Formula & Space group & System & Method & Theoretical electronic band gap [eV] \\
\hline
orthorhombic CaMn$_{2}$O$_{5}$ & Pmmn & +1% [001] uniaxial strain & PBEsol & 0.42 \\
NaLi2CrO4 & I-42m & - & LDA+U & 1.39 \\
orthorhombic TiCoSi & Pnma & - & MN15-L & 0.00 \\
trigonal CsLiZrF$_{6}$ & P312 & -3% (0001) biaxial strain & evGW0@r2SCAN & 11.01 \\
orthorhombic Y$_{4}$PdPtN$_{4}$ & Cmmm & - & HSE06 & 0.00 \\
orthorhombic GeAsSe & Pnna & +3% [100] uniaxial strain & TPSSh & 2.09 \\
LiFeO3 & R-3 & - & LAK & 1.65 \\
AlSiO3 & P-31m & -1% uniaxial strain along [1-100] & HSE06 & 6.82 \\
rhombohedral CdH$_{12}$TeO$_{9}$ & R3 & - & HSE06 & 5.73 \\
Ti3ZrBi2P2 & P-6m2 & at 5 GPa & HSE12s+SOC & 0.00 \\
orthorhombic CrTiTaC$_{3}$ & Imm2 & - & PBEsol & 0.00 \\
tetragonal Ta$_{5}$WCo$_{4}$ & P4/mmm & - & HISS & 0.00 \\
RbKLiSb & P-6m2 & - & HSE06 & 1.04 \\
Ta4Au & Fmmm & -0.8% biaxial strain in the (001) plane & PBEsol & 0.00 \\
monoclinic CsRbAgBi & P2$_{1}$/m & - & DD-r2SCANH & 1.62 \\
CdSnZn2Te4 & I-4 & -0.75% biaxial strain in the (001) plane & CAM-B3LYP & 3.14 \\